Simulation summary

DD-RSH-CAM run on ordered Mg0.125Zn0.875Se (F-43m), Ba substituting for Zn, atomically ordered alloy, substitution at the 4b Wyckoff site, 4 neighbouring Se atoms, average site–Se distance 2.47 Å finished: distance from the Ba atom to its nearest neighbour, Se (charge +2) = 2.95 Å, displacement of the Ba atom from the lattice site (charge +2) = 1.56 Å, distance from the Ba atom to its nearest neighbour, Se (charge +1) = 2.94 Å, displacement of the Ba atom from the lattice site (charge +1) = 0.86 Å, distance from the Ba atom to its nearest neighbour, Se (charge 0) = 2.94 Å, displacement of the Ba atom from the lattice site (charge 0) = 0.74 Å